Crystal  Space group  System  Theory  Remark  Result  experimental value
rhombohedral In4Ga2AlP7  R3m  uniaxial [1-100] strain of -0.5%  r²SCAN  -  lattice constant a 4.024 Å; lattice constant c 69.54 Å; density 4.289 g/cm³; mean distance to the nearest neighbour 2.426 Å; shortest distance from P to its first shell of neighbours 2.354 Å; longest distance from P to its first shell of neighbours 2.560 Å  -
monoclinic Pt2GaS3  Cm  -  r²SCAN  -  density 7.989 g/cm³; mean distance to the nearest neighbour 2.285 Å; lattice constant a 6.499 Å; lattice constant b 11.23 Å; lattice constant c 6.700 Å; β of the conventional cell 109.1 °  -
tetragonal CdGa2Te4  P-42m  -  HSE06  -  calculated band gap 1.36 eV  -
tetragonal BeAg2VSe4  I-4  -  r²SCAN  -  volume 22.8 Å³ per atom  -
rock-salt CdO  -  lattice parameters set to CaO values  optPBE-vdW  -  elastic constant C44 46.57 GPa; Poisson's ratio (Hill average) 0.330; longitudinal speed of sound in a polycrystal 4.685 km/s; transverse speed of sound in a polycrystal 2.359 km/s; elastic Debye temperature 325.6 K  unstrained CdO (NaCl structure, Fm-3m): Debye temperature = 255 K (diffraction, neutral-atom scattering factors, X-ray Debye-Waller factors)
monoclinic KAuCl4  P21/c  -  r²SCAN  -  shortest distance from K to its first shell of neighbours 3.179 Å; longest distance from K to its first shell of neighbours 3.561 Å  -
tetragonal Pd2AgCu3  I4/mmm  -  PBEsol  -  calculated band gap 0.00 eV  -
monoclinic Cr3WB4  Pc  +2.4% equibiaxial strain in (001)  PET-OMAD-S (machine-learned potential)  -  energy relative to the unstrained cell 16.99 meV/atom; mean in-plane stress, positive in tension 12.44 GPa  -
BaAu5  P6/mmm  -  LDA  doubtful: it includes the strain energy of another functional's geometry  formation energy -0.43 eV per atom  -
orthorhombic MgGa2SiAs4  Aem2  -  LC-ωPBE  -  calculated band gap 5.62 eV  -
hexagonal SrNbB4  P6/mmm  -  r²SCAN  -  elastic constant C33 360.4 GPa; elastic constant C44 151.4 GPa; Poisson's ratio (Hill average) 0.137; longitudinal speed of sound in a polycrystal 8.598 km/s; transverse speed of sound in a polycrystal 5.576 km/s; elastic Debye temperature 814.2 K  -
C2H6N4Se2  P21/c  -  rev-vdW-DF2  -  volume 11.4 Å³ per atom  -
CH7Ga3O  P-1  -3.6% biaxial strain in the (010) plane, other dimensions held  rVV10  -  mean distance to the nearest neighbour 1.504 Å; shortest distance from Ga to its first shell of neighbours 1.548 Å; longest distance from Ga to its first shell of neighbours 1.763 Å  -
BaSrAl4O8  P-31m  -  r²SCAN  -  volume 13.6 Å³ per atom  -
hexagonal AuRhSe2  P63/mmc  -  PBEsol  -  shear modulus (Hill average) 24.49 GPa; Young's modulus (Hill average) 67.69 GPa; elastic constant C11 115.0 GPa; elastic constant C12 55.70 GPa; elastic constant C13 84.19 GPa; elastic constant C33 275.9 GPa  -
monoclinic Sc4CoNi3Ga8  Cm  -  PBEsol  -  density of states within about 0.4 eV of the Fermi level 0.513 states/eV per atom  -
K2UO4  Cmmm  -  r2SCAN+D3(BJ)  doubtful  mean electron effective mass 8.42 electron masses  -
cubic Ba2UZnO6  Fm-3m  +3% equibiaxial strain in (001)  SevenNet-0 (machine-learned potential)  -  volume 15.7 Å³ per atom  -
tetragonal Pd5SnTe2  I4/mmm  -  HSE06+D3(BJ)  doubtful: it includes the strain energy of another functional's geometry  formation energy -0.60 eV per atom  -
cubic CmPt2  Fd-3m  at 12 gigapascals  PBEsol  -  lattice constant a 7.484 Å; density 20.19 g/cm³; mean distance to the nearest neighbour 2.798 Å; shortest distance from Cm to its first shell of neighbours 3.103 Å; longest distance from Cm to its first shell of neighbours 3.241 Å; change in volume -5.587 %  -
Sc3Cu2Zn  P4/mmm  -  r²SCAN  -  bulk modulus 91 GPa  -
trigonal Ga4Al2PSb5  P3m1  uniaxial [1-100] strain of +1.5%  r²SCAN  -  energy relative to the unstrained cell 1.808 meV/atom; uniaxial stress, positive in tension 1.434 GPa  -
trigonal SbI3  P-31m  -  r2SCAN+rVV10  -  calculated band gap 2.00 eV  SbI3 (R-3): band gap = 2.2 eV
SnGe4Si7  Cm  -  GFN1-xTB (tight binding)  -  calculated band gap 0.27 eV  -
orthorhombic Ni6In2SnSb  Pmm2  -  PBEsol  -  volume 15.1 Å³ per atom  -
trigonal Mg8SSe7  P3m1  -4.5% (0001) biaxial strain, out-of-plane dimension fixed  r²SCAN  -  hole mass (harmonic mean over directions) 0.777 m_e; energy relative to the unstrained cell 42.75 meV/atom; mean in-plane stress, positive in tension -6.417 GPa  -
tetragonal BaLaFe2O6  P4/mmm  -  PBEsol+SOC  -  density of states within about 0.2 eV of the Fermi level 0.359 states/eV per atom; largest spin moment on one atom 2.873 μB; largest orbital moment on one atom, in size 0.049 μB  -
orthorhombic Ni3Sb2  Ibam  -1% equibiaxial strain in (001)  r²SCAN  -  density of states within about 0.2 eV of the Fermi level 0.461 states/eV per atom; energy relative to the unstrained cell 2.027 meV/atom; mean in-plane stress, positive in tension -2.127 GPa  -
monoclinic Cs2K2Zn4Sb3P  Cm  -  PBEsol  -  volume 31.1 Å³ per atom  -
CeScNi2Bi2  P-4m2  -  PBEsol  -  formation energy -0.59 eV per atom  -
hexagonal SrPtAu4  P-6m2  -  PBEsol  -  density of states within about 0.2 eV of the Fermi level 0.260 states/eV per atom  -
orthorhombic Fe3Al2  Fdd2  -0.8% equibiaxial strain in (010)  PBEsol  -  lattice constant a 8.488 Å; lattice constant b 12.32 Å; lattice constant c 4.568 Å; density 6.158 g/cm³; mean distance to the nearest neighbour 2.435 Å; shortest distance from Al to its first shell of neighbours 2.459 Å  -